DFT results

Calculations on Ti3Cr2 (R-3m, #166) with SevenNet-0 (machine-learned potential) (remark: doubtful: it relaxed to a cell whose proportions differ from the given one's by over 8%) yield a lowest optical phonon frequency at Γ (imaginary shown as negative) of 113.7 1/cm. With LDA, we obtain for PdAg3 (P6_3/mmc, #194) (remark: doubtful: it includes the strain energy of another functional's geometry) a formation energy of 0.0 eV atom⁻¹.